DFT results

Q: What does transition-state theory on rev-vdW-DF2//r2SCAN+rVV10 give for the reaction Hf(NMe2)4 → C8H23HfN4* + H* (by C-H scission; Hf(NMe2)4 = tetrakis(dimethylamido)hafnium) at a full inhibitor layer of (diethylamino)trimethylsilane (bound by SiMe3(NEt2) → SiC7H18N* + ½ H2; 1.9 per nm²), less one molecule per cell, on clean Ru(0001) (1.57 nm² cell, gas at 10 Pa) (remark: not checked against measurements; an unconfirmed saddle; with estimated vibrations)?
A: The log₁₀ of the net reaction rate per surface site (s⁻¹) at 150 °C, side reactions ignored is 4.1, the log₁₀ of the net reaction rate per surface site (s⁻¹) at 250 °C, side reactions ignored is 4.1 and the log₁₀ of the net reaction rate per surface site (s⁻¹) at 350 °C, side reactions ignored is 4.0.

Task: estimate the transition-state theory on rev-vdW-DF2//r2SCAN+rVV10 result for the reaction Mo(C6H6)2 → Mo(C6H6)* + C6H6* at a full inhibitor layer of butanethiol (bound by BuSH → C4H9S* + ½ H2; 6.1 per nm²), less one molecule per cell, on bare W(110) (1.48 nm² cell, gas at 10 Pa) (remark: not checked against measurements; a structure isn't fully relaxed; from a constrained structure, not a true saddle; the final products' energy is unknown; the inhibitors move aside, over an unknown barrier; the reference layer relaxed to a lower form; the top may be a constrained point on the way into the layer; with estimated vibrations).
Answer: log₁₀ of the net reaction rate per surface site (s⁻¹) at 150 °C, side reactions ignored -58.3, log₁₀ of the net reaction rate per surface site (s⁻¹) at 250 °C, side reactions ignored -47.3 and log₁₀ of the net reaction rate per surface site (s⁻¹) at 350 °C, side reactions ignored -39.8

Task: estimate the transition-state theory on rev-vdW-DF2//r2SCAN+rVV10 result for the reaction [C6H6N]* + MoCl5 → Cl* + [C6H6N]MoCl4 at a full inhibitor layer of aniline (bound by aniline → C6H6N* + H*; 3.6 per nm²), less one molecule per cell, on bare CoSi2(111), ending in a Si-Co-Si trilayer (1.10 nm² cell, gas at 10 Pa) (remark: not checked against measurements; from a constrained structure, not a true saddle; with estimated vibrations).
Answer: log₁₀ of the net reaction rate per surface site (s⁻¹) at 250 °C, side reactions ignored 4.1, log₁₀ of the net reaction rate per surface site (s⁻¹) at 400 °C, side reactions ignored 4.1 and log₁₀ of the net reaction rate per surface site (s⁻¹) at 550 °C, side reactions ignored 4.0

Q: What does transition-state theory on rev-vdW-DF2//r2SCAN+rVV10 give for the reaction O-H* + Hf(NMe2)4 → O-Hf(NMe2)3* + HNMe2 (Hf(NMe2)4 = tetrakis(dimethylamido)hafnium) at a full inhibitor layer of 1,2-ethanedithiol (bound by ethanedithiol + OH* → C2H5S2* + H2O; 3.3 per nm²), less one molecule per cell, on a-HfO2 (6.7 OH/nm²) (1.19 nm² cell, gas at 10 Pa) (remark: not checked against measurements; from a constrained structure, not a true saddle; one patch of a glass that a learned potential made; with estimated vibrations)?
A: The log₁₀ of the net reaction rate per surface site (s⁻¹) at 150 °C, side reactions ignored is 4.0, the log₁₀ of the net reaction rate per surface site (s⁻¹) at 250 °C, side reactions ignored is 2.4 and the log₁₀ of the net reaction rate per surface site (s⁻¹) at 350 °C, side reactions ignored is 0.8.

Task: estimate the transition-state theory on r2SCAN+rVV10 result for the reaction MoO2Cl2 → MoO2Cl* + Cl* at a full inhibitor layer of (dimethylamino)dimethyl(3,3,3-trifluoropropyl)silane (bound by SiMe2(C2H4CF3)(NMe2) → SiC7H15NF3* + ½ H2; 2.0 per nm²) on bare Mo(110) (1.54 nm² cell, gas at 10 Pa) (remark: not checked against measurements; an upper limit; other bonds change too; the adsorbed precursor is ionized, so this holds only at about one per cell; the inhibitors move aside, over an unknown barrier; with estimated vibrations).
Answer: log₁₀ of the net reaction rate per surface site (s⁻¹) at 250 °C, side reactions ignored 4.2, log₁₀ of the net reaction rate per surface site (s⁻¹) at 400 °C, side reactions ignored 4.2 and log₁₀ of the net reaction rate per surface site (s⁻¹) at 550 °C, side reactions ignored 4.1

Task: estimate the transition-state theory on rev-vdW-DF2//r2SCAN+rVV10 result for the reaction MoCl5 → MoCl4* + Cl* at a full inhibitor layer of ethanol (bound by EtOH + OH* → C2H5O* + H2O; 3.4 per nm²), less one molecule per cell, on amorphous WO3 surface bearing 4.1 OH groups per square nanometer, a model of the native oxide on W metal (1.46 nm² cell, gas at 10 Pa) (remark: not checked against measurements; a lower path may exist; one patch of a glass that a learned potential made; the product can fall back, so it assumes a further step that takes 1 s; the top may be a constrained point on the way into the layer; with estimated vibrations).
Answer: log₁₀ of the net reaction rate per surface site (s⁻¹) at 250 °C, side reactions ignored -5.7, log₁₀ of the net reaction rate per surface site (s⁻¹) at 400 °C, side reactions ignored -7.4 and log₁₀ of the net reaction rate per surface site (s⁻¹) at 550 °C, side reactions ignored -8.5

Q: What does transition-state theory on rev-vdW-DF2//r2SCAN+rVV10 give for the reaction Ge-H* + HfCl4 → Ge-HfCl3* + HCl on Ge(100)-2×1:H, with a single H on every dimer atom (1.28 nm² cell, gas at 10 Pa) (remark: this method missed its lab check on sticking probabilities; with estimated vibrations)?
A: The log₁₀ of the net reaction rate per surface site (s⁻¹) at 150 °C, side reactions ignored is -11.1, the log₁₀ of the net reaction rate per surface site (s⁻¹) at 250 °C, side reactions ignored is -8.8, the log₁₀ of the net reaction rate per surface site (s⁻¹) at 350 °C, side reactions ignored is -7.3 and the log₁₀ of the net reaction rate per surface site (s⁻¹) at 450 °C, side reactions ignored is -6.2.

Q: What does transition-state theory on optB88-vdW//r2SCAN+rVV10 give for the reaction Ru(EtCp)(NC4H4) → C11H12NRu* + H* (by C-H scission; Ru(EtCp)(NC4H4) = (ethylcyclopentadienyl)(pyrrolyl)ruthenium) at a full inhibitor layer of butanethiol (bound by BuSH → C4H9S* + ½ H2; 6.1 per nm²) on bare Cu(111) (1.48 nm² cell, gas at 10 Pa) (remark: not checked against measurements; a surface atom is drawn up, over an unknown barrier; from a constrained structure, not a true saddle; the final products' energy is unknown; with estimated vibrations)?
A: The log₁₀ of the net reaction rate per surface site (s⁻¹) at 150 °C, side reactions ignored is -45.4, the log₁₀ of the net reaction rate per surface site (s⁻¹) at 250 °C, side reactions ignored is -36.8 and the log₁₀ of the net reaction rate per surface site (s⁻¹) at 350 °C, side reactions ignored is -30.9.

Q: What does transition-state theory on rev-vdW-DF2//r2SCAN+rVV10 give for the reaction [C5H7N2]* + Ru(tmm)(CO)3 → [C5H7N2]Ru(tmm)(CO)2* + CO (Ru(tmm)(CO)3 = tricarbonyl(trimethylenemethane)ruthenium) at a full inhibitor layer of 1,3-dimethylimidazol-2-ylidene (bound by IMe → C5H7N2* + ½ H2; 3.4 per nm²) on clean TiN (100) facet (1.78 nm² cell, gas at 10 Pa) (remark: not checked against measurements; from a constrained structure, not a true saddle; its electronic state is in doubt; the final products' energy is unknown; with estimated vibrations)?
A: The log₁₀ of the net reaction rate per surface site (s⁻¹) at 150 °C, side reactions ignored is -44.8, the log₁₀ of the net reaction rate per surface site (s⁻¹) at 250 °C, side reactions ignored is -36.7 and the log₁₀ of the net reaction rate per surface site (s⁻¹) at 350 °C, side reactions ignored is -31.2.

Q: What does transition-state theory on rev-vdW-DF2//r2SCAN+rVV10 give for the reaction MoCl5 → MoCl4* + Cl* at a full inhibitor layer of pyridine (bound by pyridine → C5H4N* + ½ H2; 5.2 per nm²) on uncovered cubic TaN(100) in a distorted form (1.54 nm² cell, gas at 10 Pa) (remark: not checked against measurements; a product has no bond to the surface, and might desorb; each molecule is taken to wait as the bound ion; from a constrained structure, not a true saddle; its electronic state is in doubt; the adsorbed precursor is ionized, so this holds only at about one per cell; the ideal slab's distortion is peculiar to this cell; the product can fall back, so it assumes a further step that takes 1 s; the reference layer relaxed to a lower form; with estimated vibrations)?
A: The log₁₀ of the net reaction rate per surface site (s⁻¹) at 250 °C, side reactions ignored is -13.7, the log₁₀ of the net reaction rate per surface site (s⁻¹) at 400 °C, side reactions ignored is -11.3 and the log₁₀ of the net reaction rate per surface site (s⁻¹) at 550 °C, side reactions ignored is -10.9.

Task: estimate the transition-state theory on rev-vdW-DF2//r2SCAN+rVV10 result for the reaction O-H* + SiHCl3 → O-SiCl3* + H2 on a-Al2O3 (7.2 OH/nm²) (1.11 nm² cell, gas at 10 Pa) (remark: this method missed its lab check on sticking probabilities; a higher saddle may lie on the way; includes a surface proton's move; one patch of a glass that a learned potential made; other bonds change too; the slab has a lower form).
Answer: log₁₀ of the net reaction rate per surface site (s⁻¹) at 150 °C, side reactions ignored 0.9, log₁₀ of the net reaction rate per surface site (s⁻¹) at 250 °C, side reactions ignored 0.5, log₁₀ of the net reaction rate per surface site (s⁻¹) at 350 °C, side reactions ignored 0.2 and log₁₀ of the net reaction rate per surface site (s⁻¹) at 450 °C, side reactions ignored 0.0

Task: estimate the transition-state theory on ωB97M-V//r2SCAN+rVV10 result for the reaction Mo(PhEt)2 → Mo(PhEt)* + PhEt (Mo(PhEt)2 = bis(ethylbenzene)molybdenum) on β-Si3N4(0001) with mixed OH/NH termination (6.0 and 6.0 groups per nm², respectively) (1.50 nm² cell, gas at 10 Pa) (remark: r2SCAN+rVV10 missed its lab check on sticking probabilities; a higher saddle may lie on the way; a lower path may exist; an upper limit; the final products' energy is unknown; the product isn't quite the equation's; the slab has a lower form; with estimated vibrations).
Answer: log₁₀ of the net reaction rate per surface site (s⁻¹) at 150 °C, side reactions ignored -18.9, log₁₀ of the net reaction rate per surface site (s⁻¹) at 250 °C, side reactions ignored -15.6, log₁₀ of the net reaction rate per surface site (s⁻¹) at 350 °C, side reactions ignored -13.3 and log₁₀ of the net reaction rate per surface site (s⁻¹) at 450 °C, side reactions ignored -11.7

Task: estimate the transition-state theory on rev-vdW-DF2//r2SCAN+rVV10 result for the reaction Ge2H6 → GeH2(GeH3)* + H* (opening one of the surface's Si-Si bonds) on (110)-oriented silicon terminated with one hydrogen per topmost surface atom (1.25 nm² cell, gas at 10 Pa) (remark: this method missed its lab check on sticking probabilities; a higher saddle may lie on the way; other bonds change too; the product can fall back, so it assumes a further step that takes 1 s).
Answer: log₁₀ of the net reaction rate per surface site (s⁻¹) at 150 °C, side reactions ignored -23.4, log₁₀ of the net reaction rate per surface site (s⁻¹) at 250 °C, side reactions ignored -19.2, log₁₀ of the net reaction rate per surface site (s⁻¹) at 350 °C, side reactions ignored -17.9 and log₁₀ of the net reaction rate per surface site (s⁻¹) at 450 °C, side reactions ignored -17.1

Q: What does transition-state theory on rev-vdW-DF2//r2SCAN+rVV10 give for the reaction O-[C3H9Si]* + Cu(hfac)2 → O-Cu(hfac)* + [C3H9Si]hfac (Cu(hfac)2 = bis(hexafluoroacetylacetonato)copper) at a full inhibitor layer of (dimethylamino)trimethylsilane (bound by SiMe3(NMe2) + H* → SiC3H9* + C2H7N; 2.8 per nm²), less one molecule per cell, on amorphous SiO2 with 4.1 OH per nm² (1.45 nm² cell, gas at 10 Pa) (remark: not checked against measurements; from a constrained structure, not a true saddle; one patch of a glass that a learned potential made; the slab has a lower form; with estimated vibrations)?
A: The log₁₀ of the net reaction rate per surface site (s⁻¹) at 150 °C, side reactions ignored is -21.1, the log₁₀ of the net reaction rate per surface site (s⁻¹) at 250 °C, side reactions ignored is -17.6 and the log₁₀ of the net reaction rate per surface site (s⁻¹) at 350 °C, side reactions ignored is -15.1.

Q: What does transition-state theory on HSE06-D3(BJ)//r2SCAN+rVV10 give for the reaction O-H* + MoO2Cl2 → O-MoOCl2(OH)* on Si0.5Ge0.5(100) with OH on each dimer's Si and H on its Ge, on alternate sides of the row (1.22 nm² cell, gas at 10 Pa) (remark: r2SCAN+rVV10 missed its lab check on sticking probabilities; a lower, reacted state exists; its electronic state is in doubt; one random arrangement of the alloy; the product can fall back, so it assumes a further step that takes 1 s; with estimated vibrations)?
A: The log₁₀ of the net reaction rate per surface site (s⁻¹) at 150 °C, side reactions ignored is -3.0, the log₁₀ of the net reaction rate per surface site (s⁻¹) at 250 °C, side reactions ignored is -5.0, the log₁₀ of the net reaction rate per surface site (s⁻¹) at 350 °C, side reactions ignored is -6.5 and the log₁₀ of the net reaction rate per surface site (s⁻¹) at 450 °C, side reactions ignored is -7.5.

Task: estimate the transition-state theory on rev-vdW-DF2//r2SCAN+rVV10 result for the reaction Ru(dmpd)* + H2 → RuH(dmpd)* + H* (with that H on an atom that held the fragment) on amorphous MoO3 with 4.1 OH per nm² (a model of molybdenum's native oxide), carrying the product of O-H* + Ru(dmpd)2 → O-Ru(dmpd)* + Hdmpd (1.46 nm² cell, gas at 10 Pa) (remark: not checked against measurements; from a constrained structure, not a true saddle; its electronic state is in doubt; one patch of a glass that a learned potential made; the precursor's own reaction is doubtful; the product can fall back, so it assumes a further step that takes 1 s; with estimated vibrations).
Answer: log₁₀ of the net reaction rate per surface site (s⁻¹) at 150 °C, side reactions ignored -8.9, log₁₀ of the net reaction rate per surface site (s⁻¹) at 250 °C, side reactions ignored -8.9, log₁₀ of the net reaction rate per surface site (s⁻¹) at 350 °C, side reactions ignored -9.2 and log₁₀ of the net reaction rate per surface site (s⁻¹) at 450 °C, side reactions ignored -9.4